{"compound": "tetragonal Mg4SiGe", "space_group": "P4/mmm", "method": "DFT (PBE)", "lowest q = 0 optical phonon frequency ν_opt (minus sign if imaginary) [cm-1]": 135.4}
{"compound": "tetragonal ScBiO2Te", "space_group": "I4mm", "method": "r2SCAN0", "theoretical bandgap energy [eV]": 2.05}